First-principles data

crystal, space group, system, theory, remark, highest zone-center phonon [cm⁻¹]
Ti4Ge2SnPb, P2/m, -, DFT-HSE06, without LO-TO splitting, 311
Pb3RuFe2O9, P4/mmm, -, SevenNet-0 (machine-learned potential), without LO-TO splitting, 517
PZT 50/50 (Pb2ZrTiO6), Fm-3m, -, MACE-MPA-0+D3(BJ) (machine-learned potential), without LO-TO splitting, 803
In2Ga3Al2As7, R3m, -, PET-OMat-S (machine-learned potential), without LO-TO splitting, 355
MnNi4, I4/m, -, MACE-MPA-0 (machine-learned potential), without LO-TO splitting, 218
Au4In, I4/m, -, PET-OMAD-S (machine-learned potential), without LO-TO splitting, 132
YCoMn, Pmma, -, DFT-PBEsol, without LO-TO splitting, 352
MgSc2Te4, R-3m, -, PET-MAD-S 1.6+D3(BJ) (machine-learned potential), without LO-TO splitting, 267
Ru3PtAl4, Pmmm, -, SevenNet-0 (machine-learned potential), without LO-TO splitting, 314
krypton (Kr), P63/mmc, +2% uniaxial strain along [1-100], DFT (LDA), without LO-TO splitting, 65
TaCo4Si5, P4/mmm, -, DFT-PBEsol, without LO-TO splitting, 427
Zr3AlS, Cmcm, -, PET-OMAD-S (machine-learned potential), doubtful: it relaxed to a cell whose proportions differ from the given one's by over 8%; without LO-TO splitting, 444
Co6Ga5Al, Cmmm, -, DFT-PBEsol, without LO-TO splitting, 340
Cd2Zn2SSe3, R3m, -, Stillinger-Weber (force field), without LO-TO splitting, 417
scandium iodide (ScI3), P63/m, -, DFT-PBEsol, without LO-TO splitting, 236
Cr2SnC, R3m, -, MACE-MPA-0 (machine-learned potential), without LO-TO splitting, 384
MnFe2Ge3, Cmmm, -, PET-OMat-S (machine-learned potential), without LO-TO splitting, 304
ZrB2C, R-3m, on the lattice of UB2C, DFT-PBEsol, without LO-TO splitting, 1302
Na2Al2SeS3, C2, -, PET-MAD-S 1.6 (machine-learned potential), without LO-TO splitting, 449
WAg, Pm-3m, at 9 GPa, DFT-r2SCAN, without LO-TO splitting, 173
C20H10Br8O4, P-1, -, SevenNet-l3i5+D3(BJ) (machine-learned potential), doubtful: it relaxed to a cell whose proportions differ from the given one's by over 8%; without LO-TO splitting, 3203
Ti2TaIr, P42/mmc, -, PET-MAD-S 1.6 (machine-learned potential), without LO-TO splitting, 302
Sr2CoPO6, Fm-3m, -, PET-OMat-S (machine-learned potential), without LO-TO splitting, 706
Na2ThP2, P-3m1, -, MACE-MPA-0 (machine-learned potential), without LO-TO splitting, 238